Compound & Symmetry & System & Functional & Remark & Tensile surface stress averaged over directions [N/m] \\
\hline
Pt3In7 & Im-3m & (111) surface, ending in In over Pt3In3 & r2SCAN & - & 0.1 \\
MnFe4B2P & I4/mcm, No. 140 & (001) surface plane, top layer a half-occupied layer of P, then 2 Fe & r2SCAN & - & 1.6 \\
Ba3ZnAl4 & Pmmn & (001) surface, ending in Ba over ZnAl2 & r2SCAN & - & 0.0 \\
intermetallic LaY4In5 & P4/mmm, No. 123 & (110) surface plane, top layer LaY4In5, then LaY4In5 & r2SCAN & - & 1.4 \\
Rb4B9S9 & P-1, No. 2 & (010) surface plane, top layer Rb3S, then S & r2SCAN & - & 0.2 \\
intermetallic Y3Au & Pnma, No. 62 & (100) surface plane, top layer Y, then Au & r2SCAN & - & 1.1 \\
B11 TiAg & P4/nmm & (101) surface, ending in Ag over Ti & r2SCAN & - & 1.5 \\
C18H12CuKN2O2 & P-1 & (010) surface, ending in H over H (out of CH), half a plane of H, C, half a plane of C, C (out of C2H), half a plane of C, half a plane of C, H, CH (out of C2H), half a plane of C, H, N, half a plane of H, C (out of CH), H, 2 C, C and H & r²SCAN+rVV10 & - & -0.1 \\
copper iron diselenide & P-42m, No. 111 & (110) surface plane, top layer a half-occupied layer of FeSe, then CuSe & r2SCAN & - & 0.2 \\
NbNiB2 & Pnma & (001) surface, ending in B over Nb & r2SCAN & - & 3.1 \\
Ca2RhCuIn & Imm2 & (110) surface, ending in half a plane of In over Ca & r2SCAN & - & 1.2 \\
Er6CoBr10 & P-1 & (011) surface, ending in Br over Br (out of ErBr), Br, Er (out of ErBr), Er and ErBr & r²SCAN+rVV10 & 4f levels left out & 0.0 \\
rubidium ytterbium sulfide RbYbS2 & R-3m, No. 166 & (10-11) surface plane, top layer a half-occupied layer of Rb, then S & r²SCAN+rVV10 & - & 0.5 \\
niobium silicide Nb2Si & Pnma, No. 62 & (001) surface plane, top layer Nb, then Si & r2SCAN & - & 0.5 \\
Y5Co5Ga & Cmcm & (011) surface, ending in Co over Y, Y, YCo2, Y and YCo2 & r2SCAN & - & 1.6 \\
yttrium aluminum silicide Y2Al3Si2 & C2/m, No. 12 & (001) surface plane, top layer a half-occupied layer of Al, then Al and Y & r2SCAN & - & 0.3 \\
intermetallic Y3Au2Al & P4/mmm, No. 123 & (103) surface plane, top layer Y3Au2Al, then Y3Au2Al & r2SCAN & - & 1.5 \\
erbium cobalt silicide ErCoSi & Pnma, No. 62 & (001) surface plane, top layer Er, then Si & r2SCAN & - & 2.4 \\
C11b Hf2Cu & - & (103) surface plane, top layer Hf2Cu, then Hf2Cu & r2SCAN & - & 2.0 \\
CrSn(PO4)2 & P21/m, No. 11 & (010) surface plane, top layer 2 O, then CrSnP2O4 & r²SCAN+U & - & -0.3 \\
intermetallic La2Pd2Bi & P4/mbm, No. 127 & (100) surface plane, top layer La, then Pd & r²SCAN+rVV10 & - & 0.7 \\
LaPt3Al2 & P6/mmm & (11-21) surface, ending in half a plane of Pt over LaPt2Al2 & r2SCAN & - & 2.0 \\
indium vanadium oxide InV2O5 & Cmcm, No. 63 & (001) surface plane, top layer a half-occupied layer of InO, then O & r2SCAN & - & 2.9 \\
barium nitride Ba3N & P63/mcm, No. 193 & (10-10) surface plane, top layer Ba, then BaN & r²SCAN+rVV10 & - & 0.2 \\
intermetallic BaAgBi & P63/mmc, No. 194 & (0001) surface plane, top layer a half-occupied layer of Ba, then AgBi & r²SCAN+rVV10 & - & 0.0 \\
intermetallic BaSn & Cmcm, No. 63 & (001) surface plane, top layer BaSn, then BaSn & r2SCAN & - & 1.0 \\
α-V5As3 & - & (110) surface plane, top layer a half-occupied layer of As, then 2 V & r2SCAN & - & 2.3 \\
Y4RhIr2 & R-3m & (01-12) surface, ending in half a plane of Rh over 2 Y & r2SCAN & - & 2.7 \\
hafnium zirconium nitride HfZr5N3 & Cmmm, No. 65 & (130) surface plane, top layer a half-occupied layer of N, then HfZr2 & r2SCAN & - & 1.8 \\
B2 NiGa & Pm-3m, No. 221 & (111) surface plane, top layer a half-occupied layer of Ga, then Ni & r2SCAN & - & 1.9 \\
intermetallic Y12Ni6Pb & Im-3, No. 204 & (110) surface plane, top layer a half-occupied layer of Pb, then YNi & r2SCAN & - & 0.4 \\
mercury bismuth antimonide Hg3Bi4Sb2 & P-1, No. 2 & (001) surface plane, top layer Sb, then Hg2Bi3 & r²SCAN+rVV10 & - & -0.1 \\